Calculated properties

Q: What does DFT-PBEsol give for CaN2Ti (space group Pmc21)?
A: The crystallographic density D_x is 3.35 g/cm3 and the energy relative to the most stable decomposition products is 83 meV atom⁻¹.

Q: What does DFT-r2SCAN give for BCaCo4 (space group P6/mmm)?
A: The formation energy per atom is -0.04 eV per atom.

Task: estimate the r2SCAN+rVV10 result for the Cs2PdTl2(112) surface (space group I4/mmm) (remark: perhaps lowered by a distortion).
Answer: E_surf 0.31 J/m²

Task: estimate the the study of a magnetic slab (r2SCAN) result for CuMnS2 (space group I-42d).
Answer: computed surface band gap in the insulating spin channel 1.66 eV

Q: What does DFT-r2SCAN give for the cubic double perovskite Ba2O6UZn(100) surface?
A: The E_surf is 0.96 J/m².

Task: estimate the HSEsol result for EuHg7Zn8Se8S8 (space group R3m).
Answer: largest atomic magnetic moment 6.82 μB and magnetic polarization J 0.11 T

Q: What does band alignment (HSE06, as a correction to r2SCAN+rVV10) give for the Ge2HfO6(100) surface (space group C2/c) (remark: about 0.7 eV more on a face of like energy)?
A: The minimum band offset relative to GaAs (HSE06) is 0.57 eV and the electron injection barrier from GaAs at the most stable face (HSE06) is 0.57 eV.

Q: What does DFT-HSE06 give for KMg2PTe (space group C2/m)?
A: The computed direct band gap is 2.80 eV.

Q: What does DFT-r2SCAN give for Ga5In3O20Zn8 (space group P63/mmc)?
A: The G-modulus is 58 GPa and the E is 156 GPa.

Task: estimate the DFT-r2SCAN result for BaPt5 (space group P6/mmm).
Answer: formation energy per atom -0.57 eV per atom

Task: estimate the DFT-HSE06 result for T2-MgAl2C2 (space group P-3m1).
Answer: computed direct band gap 3.84 eV

Q: What does DFT-HSE06 give for Al2CsGa3Se9Te3Zn4 (space group P1)?
A: The computed energy band gap is 2.82 eV.

Task: estimate the a learned potential, on slabs that it relaxed and DFT didn't result for Bi2ClCuHf4S11 (space group P21/m).
Answer: weighted surface energy ⟨γ⟩ from the Wulff construction (slabs optimised with an ML potential, not with DFT) 0.45 J/m², area fraction of the dominant facet family in the Wulff shape (MLIP-relaxed slabs, no DFT relaxation) 25 %, flatness of the Wulff polyhedron based on surface slabs relaxed only with a machine-learned force field 1.55, equilibrium crystal shape (ECS) elongation from MLFF-relaxed slabs without DFT relaxation 1.38 and Wulff shape sphericity (MLIP-relaxed slabs, no DFT relaxation) 0.86

Q: What does DFT-r2SCAN give for Bi2Ir (space group Pa-3)?
A: The volume is 24.9 Å3/atom.

Task: estimate the the study of a defect (r2SCAN, against HSE06's band edges) result for a N atom occupying an O lattice site in inverse spinel magnesium gallate (space group P4122).
Answer: ΔE_f of the defect at midgap under optimal growth conditions for its formation 2.54 eV

Task: estimate the DFT-r2SCAN result for CaMgSiS4 (space group Pnma).
Answer: volume 22.6 Å3/atom

Q: What does r2SCAN+U give for Ba3ScTi2O9 (space group Cmcm)?
A: The G-modulus is 63 GPa and the E is 164 GPa.

Task: estimate the r2SCAN+U result for KBa23Co7O36(NO4) (space group C2).
Answer: computed energy band gap 1.01 eV

Q: What does DFT-r2SCAN give for HfO8Sn3 (space group Pmn21)?
A: The net spin moment is 0.00 μB per atom.

Task: estimate the DFT-r2SCAN result for C3Hf2Nb (space group P63mc).
Answer: crystallographic density D_x 11.17 g/cm3, energy of cohesion 7.88 eV per atom and electronic DOS g(E_F) 0.274 per eV per atom

Task: estimate the DFT-r2SCAN result for the Ag3Ba2NaTe9Y3(011) surface (space group Cmcm).
Answer: E_surf 0.33 J/m²

Q: What does DFT-r2SCAN give for the CuNiZn2(001) surface (space group Pmmn) (ISPIN = 1)?
A: The E_surf is 1.31 J/m².

Q: What does HSE06 (on a learned potential's structures, which DFT didn't relax again where its forces were small, with any size correction from that potential's own relaxations, and in HSE06's lattice) give for Ca2Mg2Ta2O9 (space group P-3c1) (ion: Cu, by: interstitial, directions: 1) (remark: here with no correction for the supercell's size)?
A: The copper interstitial migration energy along the most favorable pathway (HSE06) is 0.39 eV.

Task: estimate the DFT-r2SCAN result for the (001) surface of TaB (space group Pnma).
Answer: work function 3.73 eV
Measurements on TaB (Cmcm) find a work function of 2.9 eV.

Q: What does DFT-r2SCAN give for As2BaRu2 (space group P4/nmm)?
A: The crystallographic density D_x is 8.12 g/cm3, the energy relative to the most stable decomposition products is 295 meV atom⁻¹, the energy of cohesion is 4.59 eV per atom and the electronic DOS g(E_F) is 0.49 per eV per atom.

Task: estimate the DFT-r2SCAN result for Heusler HoPbPd2.
Answer: G-modulus 26 GPa and E 73 GPa

Task: estimate the r2SCAN+rVV10 result for Be6Mg2Se5Te3 (space group Pm).
Answer: volume 21.2 Å3/atom

Q: What does DFT-HSE06 give for ZnWN2 (space group P63/mmc)?
A: The computed energy band gap is 0.96 eV.

Q: What does DFT-r2SCAN give for the (11-20) surface of InAlTe2 (space group P63mc)?
A: The E_surf is 0.51 J/m².

Q: What does DFT (LDA) give for tantalum digermanide (space group Pnma)?
A: The crystallographic density D_x is 11.13 g/cm3, the energy relative to the most stable decomposition products is 80 meV atom⁻¹ and the electronic DOS g(E_F) is 0.45 per eV per atom.
In experiments on TaGe2 (CrSi2 type, P6222), the density is 11.28 g/cm³ (pycnometric).

Q: What does r2SCAN+rVV10 give for Na2Pb2Se2Te (space group R3m)?
A: The volume is 29.2 Å3/atom.

Task: estimate the DFT-HSE06 result for Cd9Hg11S16Te4 (space group P-4).
Answer: computed direct band gap 0.87 eV and computed band gap including spin-orbit coupling 0.74 eV